Simulation summary

CuInPd2 (Fm-3m, #225)
functional: HSE
density of states within about 0.2 eV of the Fermi level: 0.325 states/eV per atom
mean Fermi velocity: 10.03 10⁵ m/s

AlBr6Rh (C2, #5)
functional: LDA
volume: 24.7 Å³/atom

MnPd2Sn (Fm-3m)
functional: HSE
lowest optical phonon at the zone centre (negative if imaginary): 99.28 cm⁻¹

ordered Mg1.5Cd0.5Cu (P4/mmm, #123)
functional: optB88-vdW
volume: 17.3 Å³/atom

ordered Rb0.5Li0.5IO3 (Pm, #6)
functional: r2SCAN+rVV10
formation energy: -1.06 eV/atom

Al8NiTi2 (P4/mmm, #123)
functional: MACE-MPA-0 (machine-learned potential)
shear modulus (Hill average): 69.15 GPa
Young's modulus (Hill average): 172.8 GPa
elastic constant C11: 192.8 GPa
elastic constant C12: 65.04 GPa
elastic constant C13: 79.85 GPa
elastic constant C33: 198.9 GPa

ordered Ge0.6Si0.4 (R-3m, #166), +1.5% biaxial strain in the (0001) plane
functional: GGA-PBEsol
volume: 22.1 Å³/atom

S7SeSn3Zr (P3m1, #156)
functional: rVV10
lowest optical phonon at the zone centre (negative if imaginary): 18.53 cm⁻¹

CO2 (Cc, #9)
functional: GGA-PBEsol
lowest optical phonon at the zone centre (negative if imaginary): 133.7 cm⁻¹
mean electronic relative permittivity: 3.201
long-wavelength refractive index (mean over directions): 1.789
measured: CO2 (solid, Pa-3): refractive index = 1.41 (at 589 nm)

AgF (P63/mmc), -1.2% biaxial strain in the (0001) plane
functional: HSE
remark: doubtful: it relaxed to a cell whose proportions differ from the given one's by over 8%
lowest optical phonon at the zone centre (negative if imaginary): 59.85 cm⁻¹

ordered Ta0.5Nb0.5Pd2 (C2/m, #12)
functional: revTPSS
remark: doubtful: it includes the strain energy of another functional's geometry
energy of mixing from TaPd2 and NbPd2 in the Immm structure: 0.801 meV/atom

CsInO8W2 (P-3m1, #164), -1% biaxial strain in the (10-10) plane
functional: SevenNet-l3i5 (machine-learned potential)
volume: 21.8 Å³/atom

AlMg3 (Pm-3m, #221)
functional: GGA-PBEsol
volume: 20.6 Å³/atom

MgPb2S4Sn (P2/m, #10)
functional: r²SCAN
mean distance from the S site to its 6 nearest neighbours: 2.884 Å

Bi3In4Ni4Sb (P-43m, #215)
functional: HSE
volume: 21.1 Å³/atom

BaNi3O4 (Cmmm, #65), on the lattice of BaCu3O4
functional: GGA-PBEsol
magnetic moment: 0.25 μB/atom